MoNi2 [P6/mmm]
functional: WC
formation energy from the elements: -0.07 eV/atom

ordered Hf0.5Zr0.5TiAs [I4mm, no. 107]
functional: DFT-LDA
formation energy from the elements: -1.05 eV/atom